Calculated properties

## Au3O4 (P21/c, no. 14)
SevenNet-l3i5 (machine-learned potential) results
lowest optical phonon frequency at Γ (imaginary shown as negative): 50.81 cm-1

## Zr6Ti12O (R-3m)
DFT (PBEsol) results
lowest optical phonon frequency at Γ (imaginary shown as negative): 83.52 cm-1

## Hf8Si (I4/mmm)
PET-OMat-S (machine-learned potential) results
lowest optical phonon frequency at Γ (imaginary shown as negative): 68.94 cm-1

## ZrTiFe2 (P4/mmm, no. 123)
DFT (PBEsol) results
lowest optical phonon frequency at Γ (imaginary shown as negative): 118.1 cm-1

## MgYGe (I4/mmm, no. 139)
DFT (PBEsol) results
lowest optical phonon frequency at Γ (imaginary shown as negative): 94.94 cm-1

## InGa4As5 (Cm)
PET-OMat-S (machine-learned potential) results
lowest optical phonon frequency at Γ (imaginary shown as negative): 49.57 cm-1

## Hf2FePtSb2 (I-42d, no. 122)
PET-OMat-S (machine-learned potential) results
lowest optical phonon frequency at Γ (imaginary shown as negative): 95.89 cm-1

## TaRu2In (P4/mmm)
DFT (PBEsol) results
lowest optical phonon frequency at Γ (imaginary shown as negative): 107.2 cm-1

## SrNiCuSi (R3m, no. 160)
DFT (PBEsol) results
lowest optical phonon frequency at Γ (imaginary shown as negative): 80.06 cm-1

## Cr2Pd6Ni (Fmmm, no. 69)
DFT (PBEsol) results
remark: not the ground state
lowest optical phonon frequency at Γ (imaginary shown as negative): 114.7 cm-1

## Pd4Bi3 (I4/mmm, no. 139)
DFT (PBEsol) results
lowest optical phonon frequency at Γ (imaginary shown as negative): 34.51 cm-1

## TaPd3 (Pmmn, no. 59)
EAM (force field) results
lowest optical phonon frequency at Γ (imaginary shown as negative): 10.60 cm-1

## VPt7 (I4/mmm, no. 139)
DFT (PBEsol) results
lowest optical phonon frequency at Γ (imaginary shown as negative): 84.05 cm-1

## Hf2TiN2 (C2/m)
PET-OMat-S (machine-learned potential) results
lowest optical phonon frequency at Γ (imaginary shown as negative): 118.4 cm-1

## Ta4CN (C2/m)
MACE-MPA-0 (machine-learned potential) results
lowest optical phonon frequency at Γ (imaginary shown as negative): 96.22 cm-1

## CsPb2Cl5 (Immm)
PET-OMAD-S+D3(BJ) (machine-learned potential) results
lowest optical phonon frequency at Γ (imaginary shown as negative): 36.73 cm-1

## Mg3AuAg2 (P4/mmm, no. 123)
EAM (force field) results
lowest optical phonon frequency at Γ (imaginary shown as negative): 79.30 cm-1

## CaMgGa3 (I-4m2)
DFT (PBEsol) results
lowest optical phonon frequency at Γ (imaginary shown as negative): 89.20 cm-1

## RbZnInAs2 (C2/m, no. 12)
PET-OMAD-S (machine-learned potential) results
lowest optical phonon frequency at Γ (imaginary shown as negative): 30.78 cm-1

## MnFe6Al5 (Cmmm, no. 65)
DFT (r2SCAN) results
remark: doubtful: it relaxed to a cell whose proportions differ from the given one's by over 8%
lowest optical phonon frequency at Γ (imaginary shown as negative): -51.97 cm-1

## MnGeS4 (C2/m, no. 12)
rVV10 results
lowest optical phonon frequency at Γ (imaginary shown as negative): 104.1 cm-1

## KAgF6 (R-3m, no. 166)
DFT (LDA) results
lowest optical phonon frequency at Γ (imaginary shown as negative): -76.43 cm-1

## La2PtAl6Si4 (R-3m, no. 166)
PET-OMat-S (machine-learned potential) results
lowest optical phonon frequency at Γ (imaginary shown as negative): 51.98 cm-1

## Y2Ge5 (Pmmn)
DFT (PBEsol) results
lowest optical phonon frequency at Γ (imaginary shown as negative): 47.40 cm-1

## ZnSbI (Cmcm)
rVV10 results
lowest optical phonon frequency at Γ (imaginary shown as negative): 16.13 cm-1

## BaCu2GaS4 (I-42m, no. 121)
DFT (PBEsol) results
lowest optical phonon frequency at Γ (imaginary shown as negative): 63.02 cm-1

## FeCoSi (P-62m, no. 189)
PET-OMat-S (machine-learned potential) results
lowest optical phonon frequency at Γ (imaginary shown as negative): 162.3 cm-1

## ZrMnGe2 (P4/nmm)
DFT (PBEsol) results
lowest optical phonon frequency at Γ (imaginary shown as negative): 104.1 cm-1

## Pt3NiO8 (R-3m, no. 166)
rVV10 results
lowest optical phonon frequency at Γ (imaginary shown as negative): 127.8 cm-1

## NbVC (Pnma, no. 62)
SevenNet-l3i5 (machine-learned potential) results
lowest optical phonon frequency at Γ (imaginary shown as negative): 69.20 cm-1

## Ag7Al3 (P-1)
DFT (PBEsol) results
lowest optical phonon frequency at Γ (imaginary shown as negative): 53.37 cm-1

## Co5Se8 (F-43m, no. 216)
SevenNet-l3i5 (machine-learned potential) results
lowest optical phonon frequency at Γ (imaginary shown as negative): 55.44 cm-1